DFT results

Compound & Symmetry & Case & Method & Remark & Lowest eigenvalue of the saddle-point elastic dipole tensor relative to the orientation-averaged ground state (positive for lattice expansion) [eV] & Intermediate principal value of the saddle-point elastic dipole tensor relative to the orientation-averaged ground state (positive = expansive) [eV] & Largest principal value of the saddle-point elastic dipole tensor relative to the orientationally averaged ground-state dipole tensor (positive for lattice expansion) [eV] \\
\hline
B31 NiSi & - & diffusion of interstitial F, path: the lowest for long-range travel along one line & DFT-PBEsol & a rival form or path lies close; not checked against measurements & -12.0 & 0.6 & 3.5 \\
BN & F-43m & Cu migration by the interstitial mechanism, path: the lowest for long-range travel, charge +1 & DFT-r2SCAN & not checked against measurements & -16.5 & -8.7 & 16.2 \\
CuAu-I ordered In0.5Ga0.5As & - & diffusion of interstitial Si, an ordered alloy, path: the lowest for long-range travel within one plane, charge +2 & DFT-HSE06 & a rival form or path lies close; not checked against measurements & -3.7 & -1.6 & 12.1 \\
β-Ga2O3 & C2/m & Zr migration by the vacancy mechanism, path: the lowest for long-range travel along one line, on Ga's site, paired with a vacancy of Ga, charge -2 & DFT-HSE06 & depends on the cell's size; a rival form or path lies close; not checked against measurements & -5.9 & -0.3 & 16.2 \\
ferroelectric orthorhombic HfO2 & - & diffusion of interstitial Pd, path: the lowest for long-range travel along one line, charge +2 & DFT-PBEsol & a rival form or path lies close; not checked against measurements & -6.8 & 5.4 & 24.9 \\
Au & #225 & diffusion of interstitial H, path: the lowest for long-range travel & DFT-PBEsol & this method missed its lab check & -1.2 & -0.9 & -0.9 \\
wurtzite GaN & P63mc & Zr migration by the interstitial mechanism, path: the lowest for long-range travel within one plane, charge +2 & DFT-PBEsol & a rival form or path lies close; not checked against measurements & -5.6 & 0.5 & 4.8 \\
Si2N2O & #36 & diffusion of interstitial Ti, path: the lowest for long-range travel along one line, charge +2 & DFT-PBEsol & a rival form or path lies close; the supercell may bias an open shell's anisotropy; not checked against measurements & 2.6 & 3.3 & 10.7 \\
α-quartz SiO2 & #154 & diffusion of interstitial Mg, path: the lowest for long-range travel along one line, charge +2 & DFT-PBEsol & not checked against measurements & -2.0 & 1.1 & 2.0 \\
β-Si3N4 & - & N-vacancy-assisted migration of N-site As, path: the lowest for long-range travel along one line, charge +1 & DFT-r2SCAN & not checked against measurements & -7.5 & 5.2 & 13.5 \\
cubic GaAs & - & Ga-vacancy-assisted migration of Ga-site Ti, path: the lowest for long-range travel, charge -2 & DFT-HSE06 & a rival form or path lies close; the same calculation in r2SCAN missed its lab check & -2.6 & -0.5 & 5.1 \\
face-centered cubic Al & - & Al-vacancy-assisted migration of Al-site W, path: the lowest for long-range travel & RPBE & the same calculation in PBEsol missed its lab check & -3.5 & 1.7 & 7.4 \\
ZnGaInO4 & #10 & diffusion of interstitial Fe, with its cations ordered, path: the lowest for long-range travel along one line, charge +2 & DFT-HSE06 & a rival form or path lies close; the supercell may bias an open shell's anisotropy; not checked against measurements & -4.6 & -2.7 & -0.5 \\
diamond cubic Si & Fd-3m & As migration by the vacancy mechanism, path: the lowest for long-range travel, on Si's site, paired with a vacancy of Si, charge -1 & DFT-r2SCAN & a change of spin could lower the barrier; this method missed its lab check & -15.2 & -5.5 & 0.7 \\
Ni & Fm-3m & Ru migration by the vacancy mechanism, path: the lowest for long-range travel, on Ni's site, paired with a vacancy of Ni & RPBE & a rival form or path lies close; this method missed its lab check & -3.6 & 0.8 & 7.0 \\
fcc Cu & - & Cu-vacancy-assisted migration of Cu-site Au, path: the lowest for long-range travel & DFT-PBEsol & a rival form or path lies close; this method missed its lab check & -3.5 & 0.7 & 5.4 \\